r2SCAN+rVV10 gives the cubic platinum diphosphide (100)/orthorhombic Sr3Sn2O7(100) interface an interfacial work of separation of 0.89 J m-2, a minimum interfacial distance of 1.65 Å and an interface dipole Δ of 4.52 eV.
r2SCAN+rVV10 gives a tetragonal copper indium diselenide (101)/tetragonal copper aluminum diselenide (101) junction, coincidence cell 3 (remark: this method missed its lab check) a VBO (CuInSe2 relative to CuAlSe2) of 0.08 eV and a CBO (CuInSe2 relative to CuAlSe2) of -1.43 eV.